Computed values

Compound, Space group, System, Method, Result
MgAl2, P-3m1, "(11-20) surface, 4.4 Å film", LDA, mean distance to the nearest neighbour 2.813 Å; distance between the film's outermost nuclei 3.200 Å; shortest distance between two atoms 2.703 Å
scandium gallium aluminum nitride (ScGaAlN3), I4mm, "(110) slab, 4.3 Å thick film", GGA-PBEsol, mean distance to the nearest neighbour 2.031 Å; distance between the film's outermost nuclei 2.268 Å; shortest distance between two atoms 1.983 Å
BiSbSeTe2, R3m, "freestanding sheet, N = 2 layers", PBE+D3(BJ), mean distance to the nearest neighbour 3.013 Å; height between the outermost atoms 17.06 Å; mean spacing of the layers 9.904 Å
rhombohedral Sb, R-3m, "(10-11) surface, 10.8 Å film", GGA-PBE, mean distance to the nearest neighbour 2.966 Å; distance between the film's outermost nuclei 8.960 Å; shortest distance between two atoms 2.960 Å
tantalum germanide (TaGe2), -, "slab cut parallel to the (0001) plane, t ≈ 9 Å, outermost Ge atoms replaced with As", GGA-PBEsol, mean distance to the nearest neighbour 2.637 Å; height between the outermost atoms 7.120 Å; distance from a replaced site to the nearest atom of the rest of the film 2.745 Å
ZrTiGeSi3, C2, "(100) surface, 6.5 Å film", GGA-PBEsol, mean distance to the nearest neighbour 2.551 Å; distance between the film's outermost nuclei 4.603 Å; shortest distance between two atoms 2.483 Å
tungsten nitride (WN), P63mc, "(10-10) slab, 5.0 Å thick film", GGA-PBEsol, mean distance to the nearest neighbour 1.913 Å; distance between the film's outermost nuclei 3.462 Å; shortest distance between two atoms 1.913 Å
InGaPSb, R3m, "(11-20) surface, 6.4 Å film", GGA-PBE, mean distance to the nearest neighbour 2.537 Å; distance between the film's outermost nuclei 5.243 Å; shortest distance between two atoms 2.403 Å